DFT results

When HfCr5Ga2 (P-4m2) is calculated with SOGGA11, the D(E) averaged from about 0.2 eV below to about 0.2 eV above EF is 0.933 states/eV per atom.
When Ta2Ti2GeSi (P4mm) (+1.5% shear strain between [110] and [001]) is calculated with DFT-PBEsol, the D(E) averaged from about 0.2 eV below to about 0.2 eV above EF is 0.559 states/eV per atom, the strain energy Es is 0.887 meV atom⁻¹ and the shearing stress is 1.233 GPa.
When Ca2Ag3 (Immm) (on the lattice of Ca2Pd3) is calculated with r2SCAN+rVV10, the D(E) averaged from about 0.2 eV below to about 0.2 eV above EF is 0.519 states/eV per atom.
When ordered PbGe0.5Si3.5 (Imm2) is calculated with DFT-PBEsol, the D(E) averaged from about 0.2 eV below to about 0.2 eV above EF is 0.093 states/eV per atom, the GH is 38.17 GPa, the polycrystalline Young's modulus (Hill) is 96.87 GPa, the Poisson's ratio (Hill) is 0.269, the longitudinal wave speed cL in a polycrystal is 5.005 km s⁻¹ and the polycrystalline shear wave velocity is 2.814 km s⁻¹.
When Hf2ZrVN4 (P3m1) (on the lattice of Hf2ZrTaN4) is calculated with mBEEF, the D(E) averaged from about 0.2 eV below to about 0.2 eV above EF is 0.474 states/eV per atom.
When W2IrRu (P4/mmm) is calculated with revTPSS, the D(E) averaged from about 0.2 eV below to about 0.2 eV above EF is 0.746 states/eV per atom and the average electron speed at the Fermi level is 5.666 10⁵ m/s.
When ordered In0.6Ga0.4Bi (R3m) is calculated with DFT-r2SCAN, the D(E) averaged from about 0.2 eV below to about 0.2 eV above EF is 0.077 states/eV per atom.
We ran r2SCAN+D3(BJ)-ATM on TaNb2MoP4 (Pmm2) and found that its D(E) averaged from about 0.2 eV below to about 0.2 eV above EF is 0.312 states/eV per atom.
We ran DFT-r2SCAN on Pb2Si3C4Ge (R3m) (at 6 GPa) and found that its D(E) averaged from about 0.2 eV below to about 0.2 eV above EF is 0.101 states/eV per atom.
When Ba2CuO2F2 (I4/mmm) (+1.8% shear strain between [110] and [001]) is calculated with WC, the D(E) averaged from about 0.2 eV below to about 0.2 eV above EF is 0.109 states/eV per atom, the strain energy Es is 0.414 meV atom⁻¹ and the shearing stress is 0.467 GPa.
We ran DFT (LDA) on ScGa (Cmcm) and found that its D(E) averaged from about 0.2 eV below to about 0.2 eV above EF is 0.868 states/eV per atom and its average electron speed at the Fermi level is 3.084 10⁵ m/s.
When Ir2Rh2Cu (Cm) (at 20 GPa) is calculated with DFT-PBEsol, the D(E) averaged from about 0.2 eV below to about 0.2 eV above EF is 0.894 states/eV per atom.
We ran DFT-HSE06 on AgSn3 (P4/mmm) and found that its D(E) averaged from about 0.2 eV below to about 0.2 eV above EF is 0.423 states/eV per atom, its average electron speed at the Fermi level is 10.23 10⁵ m/s, its GH is 4.73 GPa, its polycrystalline Young's modulus (Hill) is 13.82 GPa, its C11 is 83.24 GPa and its C12 is 42.87 GPa.
When NbZrCu2 (P4mm) is calculated with DFT (LDA), the D(E) averaged from about 0.2 eV below to about 0.2 eV above EF is 0.465 states/eV per atom and the average electron speed at the Fermi level is 4.455 10⁵ m/s.
When La3SeS2 (P-3m1) is calculated with optB88-vdW, the D(E) averaged from about 0.2 eV below to about 0.2 eV above EF is 0.634 states/eV per atom.
We ran DFT-HSE06 on LaSi2 (P6_3mc) and found that its D(E) averaged from about 0.2 eV below to about 0.2 eV above EF is 0.431 states/eV per atom.
We ran DFT (LDA) on MgY2ScAs (P4/mmm) and found that its D(E) averaged from about 0.2 eV below to about 0.2 eV above EF is 1.223 states/eV per atom.
We ran DFT-PBEsol on Y2AgSn (P4/mmm) and found that its D(E) averaged from about 0.2 eV below to about 0.2 eV above EF is 0.971 states/eV per atom, its average electron speed at the Fermi level is 2.696 10⁵ m/s, its GH is 24.86 GPa, its polycrystalline Young's modulus (Hill) is 66.85 GPa, its C11 is 109.3 GPa and its C12 is 36.72 GPa.
We ran DFT-PBEsol on TiCoCuGa (F-43m) (at 4 GPa) and found that its D(E) averaged from about 0.2 eV below to about 0.2 eV above EF is 0.892 states/eV per atom and its average electron speed at the Fermi level is 2.435 10⁵ m/s.
We ran DFT-r2SCAN on Sc2CuPd (Fm-3m) (on the lattice of Sc2PtPd) and found that its D(E) averaged from about 0.2 eV below to about 0.2 eV above EF is 0.683 states/eV per atom, its average electron speed at the Fermi level is 5.383 10⁵ m/s, its direction-averaged ωp is 5.803 eV and its mean ρ0 × λ over crystal directions is 8.643 10⁻¹⁶ Ω m².
When ZrSnPtTe6 (Cm) is calculated with rVV10, the D(E) averaged from about 0.2 eV below to about 0.2 eV above EF is 0.343 states/eV per atom, the GH is 13.57 GPa, the polycrystalline Young's modulus (Hill) is 35.90 GPa and the Poisson's ratio (Hill) is 0.323.
We ran DFT (LDA) on RbAs (Cmcm) (on the lattice of CsAs) and found that its D(E) averaged from about 0.2 eV below to about 0.2 eV above EF is 0.370 states/eV per atom.
When HfRhCo4 (F-43m) is calculated with OFR2, the D(E) averaged from about 0.2 eV below to about 0.2 eV above EF is 1.145 states/eV per atom, the spin polarization near the Fermi level is -68.25 % and the maximum spin magnetic moment on a single atom is 1.590 μ_B.
We ran DFT-r2SCAN on Mn2FeGa (F-43m) (-3% biaxial strain in the (001) plane) (remark: doubtful) and found that its D(E) averaged from about 0.2 eV below to about 0.2 eV above EF is 0.960 states/eV per atom, its spin polarization near the Fermi level is -35.41 %, its strain energy Es is 5.419 meV atom⁻¹ and its average in-plane stress (σxx + σyy)/2 (tensile > 0) is -5.144 GPa.